Simulation summary

Mo3Zn3C in Fd-3m was studied in r2SCAN meta-GGA, where its reflectance (450 nm) equals 54 %, its reflectance (550 nm) equals 54 %, its reflectance (633 nm) equals 55 % and its reflectance (650 nm) equals 56 %. Within r2SCAN meta-GGA, V6RhIr in Pm-3 is found to have a reflectance (450 nm) of 63 %, a reflectance (550 nm) of 65 %, a reflectance (633 nm) of 69 % and a reflectance (650 nm) of 69 %. Ru5Zn2B4 in Pbam was studied in r2SCAN meta-GGA, where its reflectance (450 nm) equals 48 %, its reflectance (550 nm) equals 50 %, its reflectance (633 nm) equals 52 % and its reflectance (650 nm) equals 52 %. Y2RhIr3Si4 in P-4m2 was studied in r2SCAN meta-GGA, where its reflectance (450 nm) equals 43 %, its reflectance (550 nm) equals 51 %, its reflectance (633 nm) equals 54 % and its reflectance (650 nm) equals 54 %. Within r²SCAN+rVV10, La5SnTe4 in I4/m is found to have a reflectance (450 nm) of 26 %, a reflectance (550 nm) of 30 %, a reflectance (633 nm) of 31 % and a reflectance (650 nm) of 31 %. Within r2SCAN meta-GGA, Ba2Au3InSn4 in P-4m2 is found to have a reflectance (450 nm) of 52 %, a reflectance (550 nm) of 55 %, a reflectance (633 nm) of 55 % and a reflectance (650 nm) of 55 %. ScCu2Si in Cmcm was studied in r2SCAN meta-GGA, where its reflectance (450 nm) equals 53 %, its reflectance (550 nm) equals 54 %, its reflectance (633 nm) equals 54 % and its reflectance (650 nm) equals 54 %. Within r2SCAN meta-GGA, VRuRh2 in P4/mmm is found to have a reflectance (450 nm) of 76 %, a reflectance (550 nm) of 75 %, a reflectance (633 nm) of 71 % and a reflectance (650 nm) of 70 %. Ti4ZnGe7 in I-4m2 was studied in r2SCAN meta-GGA, where its reflectance (450 nm) equals 53 %, its reflectance (550 nm) equals 55 %, its reflectance (633 nm) equals 53 % and its reflectance (650 nm) equals 53 %. Within r2SCAN meta-GGA, Hf3Se4 in P6_3/m is found to have a reflectance (450 nm) of 27 %, a reflectance (550 nm) of 23 %, a reflectance (633 nm) of 31 % and a reflectance (650 nm) of 33 %. Mg3InGa2 in P4/mmm was studied in r2SCAN meta-GGA, where its reflectance (450 nm) equals 82 %, its reflectance (550 nm) equals 72 %, its reflectance (633 nm) equals 72 % and its reflectance (650 nm) equals 72 %. ordered PtGe0.25Si0.75 in Pm was studied in r2SCAN meta-GGA, where its reflectance (450 nm) equals 47 %, its reflectance (550 nm) equals 43 %, its reflectance (633 nm) equals 43 % and its reflectance (650 nm) equals 43 %. Sc2RuGe in P4/mmm was studied in r2SCAN meta-GGA, where its reflectance (450 nm) equals 48 %, its reflectance (550 nm) equals 48 %, its reflectance (633 nm) equals 54 % and its reflectance (650 nm) equals 54 %. Within r2SCAN meta-GGA, AgAl in Pmmn is found to have a reflectance (450 nm) of 73 %, a reflectance (550 nm) of 71 %, a reflectance (633 nm) of 68 % and a reflectance (650 nm) of 68 %. TiPd8Cu2 in C2/m was studied in r2SCAN meta-GGA, where its reflectance (450 nm) equals 64 %, its reflectance (550 nm) equals 67 %, its reflectance (633 nm) equals 70 % and its reflectance (650 nm) equals 71 %. Sc5Ru4Ir in P4/mmm was studied in r2SCAN meta-GGA, where its reflectance (450 nm) equals 38 %, its reflectance (550 nm) equals 41 %, its reflectance (633 nm) equals 34 % and its reflectance (650 nm) equals 35 %. MgPt6B3 in Cm was studied in r2SCAN meta-GGA, where its reflectance (450 nm) equals 53 %, its reflectance (550 nm) equals 56 %, its reflectance (633 nm) equals 60 % and its reflectance (650 nm) equals 61 %. Mg6InGa5 in Immm was studied in r2SCAN meta-GGA, where its reflectance (450 nm) equals 79 %, its reflectance (550 nm) equals 69 %, its reflectance (633 nm) equals 76 % and its reflectance (650 nm) equals 75 %. Within r2SCAN meta-GGA, Pd3In2S2 in R-3m is found to have a reflectance (450 nm) of 38 %, a reflectance (550 nm) of 42 %, a reflectance (633 nm) of 44 % and a reflectance (650 nm) of 44 %. Sr5In2 in Ibam was studied in r2SCAN meta-GGA, where its reflectance (450 nm) equals 54 %, its reflectance (550 nm) equals 57 %, its reflectance (633 nm) equals 58 % and its reflectance (650 nm) equals 58 %. CaCoRhSi2 in I-4m2 was studied in r2SCAN meta-GGA, where its reflectance (450 nm) equals 41 %, its reflectance (550 nm) equals 46 %, its reflectance (633 nm) equals 45 % and its reflectance (650 nm) equals 47 %. Within r2SCAN meta-GGA, NiAu2Zn in Fm-3m is found to have a reflectance (450 nm) of 55 %, a reflectance (550 nm) of 59 %, a reflectance (633 nm) of 63 % and a reflectance (650 nm) of 63 %. Within r2SCAN meta-GGA, ordered Ni3Sn0.5Ge0.5 in P4/mmm is found to have a reflectance (450 nm) of 54 %, a reflectance (550 nm) of 67 %, a reflectance (633 nm) of 71 % and a reflectance (650 nm) of 72 %. Cu8Au4Ge in Pmm2 was studied in r2SCAN meta-GGA, where its reflectance (450 nm) equals 61 %, its reflectance (550 nm) equals 68 %, its reflectance (633 nm) equals 75 % and its reflectance (650 nm) equals 77 %.